Calculated properties

According to harmonic transition-state theory on RPBE//rev-vdW-DF2, the dissociation of adsorbed O2 into 2 O adatoms on Ru(0001) with C2H5 preadsorbed at 5.9 nm⁻² (surface cell area 1.02 nm²) (remark: any barrier to entering the layer is left out; no saddle was found on the path) has a log10 of the reactive uptake coefficient at 300 °C, excluding site blocking by the layer of 0.0.

According to harmonic transition-state theory on RPBE//rev-vdW-DF2, the loss of one Cl atom from adsorbed MoO2Cl2 to the Mo(110) surface, leaving MoO2Cl* and Cl*, at a NH precoverage of 7.1 per nm² (surface cell area 1.12 nm²) (remark: the layer has a lower arrangement that the search missed; the layer rearranges into a higher form than its reference, and a lower one may exist; the search may have missed a lower arrangement of the layer; may be too fast, as any rise to the separated fragments isn't counted) has a log10 of the reactive uptake coefficient at 300 °C, excluding site blocking by the layer of 0.0.